First-principles data

| crystal | system | theory | remark | result |
|---|---|---|---|---|
| amorphous HfO2 surface bearing 6.7 OH groups per nm² | reaction O-H* + Hf(NMe2)4 → O-Hf(NMe2)3* + HNMe2 (Hf(NMe2)4 = tetrakis(dimethylamido)hafnium) at a full inhibitor layer of butyltrihydroxysilane (bound by Si(nBu)(OH)3 + OH* → SiC4H11O3* + H2O; 4.2 per nm²), 1.19 nm² of surface per supercell | r2SCAN+rVV10 | not checked against measurements; from a constrained structure, not a true saddle; one patch of a glass that a learned potential made; other bonds change too; the reference layer relaxed to a lower form | ETS relative to the separated reactants 4.93 eV; activation barrier from the adsorbed state 5.68 eV; increase in TS energy caused by the inhibitor, relative to the uninhibited surface, each at its best site 6.98 eV |
| O-precovered Ru(0001) (θ = 0.25 ML, hcp hollows, 2×2 structure) | HfCl4 adsorbed on a full inhibitor layer of butanethiol (bound by BuSH → C4H9S* + ½ H2; 5.7 per nm²), 1.76 nm² of surface per supercell | r2SCAN+rVV10 | - | shortest hafnium–hydrogen distance, from the molecule to an inhibitor 3.08 Å; height of the precursor Hf atom above the topmost heavy atom of the undisturbed layer 3.1 Å; Q_Bader(adsorbate) 0.01 e |
| W (110), bare | reaction Hf(NMe2)4 → C8H23HfN4* + H* (by C-H scission; Hf(NMe2)4 = tetrakis(dimethylamido)hafnium) at a full inhibitor layer of diethyl disulfide (bound by Et2S2 → 2 C2H5S*; 2.7 per nm²), less one molecule per cell,, 1.48 nm² supercell, gas pressure 10 Pa | transition-state theory on r2SCAN+rVV10 | not checked against measurements; an unconfirmed saddle; with estimated vibrations | kB T² d ln k/dT for the reaction from the adsorbed state at 250 °C 0.42 eV; log10 of the forward prefactor in s⁻¹ at 250 °C, with the adsorbed state as the initial state 8.5; log10 of the rate constant from the adsorbed state in s⁻¹ at 250 °C 4.5; base-10 logarithm of the reverse rate coefficient in s⁻¹ at 250 °C 0.8; log10 of the fraction of impinging molecules that react at 250 °C -6.9 |
| amorphous SiO2 surface bearing 4.1 OH groups per nm² | bis(cyclopentadienyl)nickel adsorbed on a full inhibitor layer of (dimethylamino)trimethylsilane (bound by SiMe3(NMe2) + H* → SiC3H9* + C2H7N; 2.8 per nm²), less one molecule per cell,, 1.45 nm² of surface per supercell | transition-state theory on ωB97M-V//r2SCAN+rVV10 | not checked against measurements; one patch of a glass that a learned potential made; the slab has a lower form; with estimated vibrations | Arrhenius activation energy Ea,des for desorption of the intact molecule, T = 250 °C 0.66 eV; decadic logarithm of the molecular desorption rate constant in s⁻¹ at 150 °C 8.4; decadic logarithm of the molecular desorption rate constant in s⁻¹ at 250 °C 9.9; decadic logarithm of the molecular desorption rate constant in s⁻¹ at 350 °C 10.9 |
| pristine TiN(100) | reaction Ru(cymene)(chd) → Ru(cymene)* + chd* (Ru(cymene)(chd) = (1,3-cyclohexadiene)(p-cymene)ruthenium) at a full inhibitor layer of bis(dimethylamino)dimethylsilane (bound by SiMe2(NMe2)2 → SiC4H12N* + C2H6N*; 1.1 per nm²), 1.78 nm² of surface per supercell | rev-vdW-DF2//r2SCAN+rVV10 | not checked against measurements; an unconfirmed saddle; other bonds change too | ETS relative to the separated reactants 1.69 eV; activation barrier from the adsorbed state 2.39 eV |
| Cu (111), bare | reaction Ru(EtCp)2 → C14H17Ru* + H* (by C-H scission; Ru(EtCp)2 = bis(ethylcyclopentadienyl)ruthenium) at a full inhibitor layer of 1,3-diisopropylimidazol-2-ylidene (bound by IiPr → IiPr*; 1.3 per nm²), 1.48 nm² supercell, gas pressure 10 Pa | transition-state theory on optB88-vdW//r2SCAN+rVV10 | not checked against measurements; assumes that the H is carried off; with estimated vibrations | log10 of the net rate per site in s⁻¹ at 150 °C, ignoring competing reactions -15.8; log10 of the net rate per site in s⁻¹ at 250 °C, ignoring competing reactions -12.9; log10 of the net rate per site in s⁻¹ at 350 °C, ignoring competing reactions -10.9 |